First-principles data

formula	symmetry	system	method	strain energy E_s [meV atom⁻¹]	avg. in-plane stress (+ = tension) [GPa]
TaSi₂CGe₂	P3m1	-1.5% (0001) biaxial strain	MACE-MPA-0 (machine-learned potential)	2.488	-1.477